Dimethylbis(methylcyclopentadienyl)hafnium adsorbed on a full inhibitor layer of (dimethylamino)trimethylsilane (bound by SiMe3(NMe2) → SiC5H14N* + ½ H2; 2.0 per nm²), less one molecule per cell, on bare W(110) surface (supercell area 1.48 nm², p_gas = 10 Pa) was studied in transition-state theory on r2SCAN+rVV10 (remark: not checked against measurements; with estimated vibrations), where its log10(θ) at adsorption-desorption equilibrium for the intact molecule, 250 °C, reactions ignored equals 0.0. Bis(acetylacetonato)dioxomolybdenum adsorbed on a full inhibitor layer of butanethiol (bound by BuSH → C4H9S* + ½ H2; 5.6 per nm²) on bare TiN(100) (1.78 nm² cell) was studied in r2SCAN+rVV10 (remark: its electronic state is in doubt; the reference layer relaxed to a lower form), where its shortest distance from the molecule's O to an inhibitor's H equals 2.41 Å, its h(Mo) of the precursor above the uppermost heavy atom of the unperturbed layer equals 2.9 Å and its Bader charge of the adsorbate equals -0.01 e. Within transition-state theory on rev-vdW-DF2//r2SCAN+rVV10, the reaction Mo(PhEt)2 → Mo(PhEt)* + PhEt (Mo(PhEt)2 = bis(ethylbenzene)molybdenum) on surface-chlorinated (-111)-oriented monoclinic HfO2 carrying 2.3 terminally bound and 6.9 bridge-bonded Cl per nm² (supercell area 1.31 nm², p_gas = 10 Pa) (remark: this method missed its lab check on sticking probabilities; a lower path may exist; a spin crossing wasn't calculated; an electron probably moves on adsorption; includes the strain of a crowded layer; the saddle may be that of another motion) is found to have a log₁₀ of the net reaction rate per surface site (s⁻¹) at 150 °C, side reactions ignored of -12.5, a log₁₀ of the net reaction rate per surface site (s⁻¹) at 250 °C, side reactions ignored of -10.2, a log₁₀ of the net reaction rate per surface site (s⁻¹) at 350 °C, side reactions ignored of -8.7 and a log₁₀ of the net reaction rate per surface site (s⁻¹) at 450 °C, side reactions ignored of -7.5. The reaction O-H* + RuCpEt(CO)2 → O-Ru(C5H5)(CO)2* + C2H6 (RuCpEt(CO)2 = dicarbonyl(cyclopentadienyl)(ethyl)ruthenium) at a full inhibitor layer of acetic acid (bound by AcOH + OH* → C2H3O2* + H2O; 3.4 per nm²) on a-SiO2 with an OH site density of 4.1 sites/nm² (supercell area 1.45 nm², p_gas = 10 Pa) was studied in transition-state theory on ωB97M-V//r2SCAN+rVV10 (remark: not checked against measurements; a higher saddle may lie on the way; a spectator ligand has slipped on or left its metal; an unconfirmed saddle; one patch of a glass that a learned potential made; the slab has a lower form; with estimated vibrations), where its common logarithm of the forward reaction rate coefficient (per second, from the adsorbed state) at 250 °C equals -19.4.